DFT results

Crystal & Method & Remark & log10(k_rev/s⁻¹) at 300 °C, per site at unit coverages \\
\hline
RuH(PF₂)₂(PF₃)₂* → RuH(PF₂)(PF₃)₂* + PF₂* on Ru(0001) & harmonic transition-state theory on rev-vdW-DF2 & this method missed its lab check on barriers; the saddle has no imaginary mode on a rigid slab; the path may not begin at the reactant's pose & 9.7 \\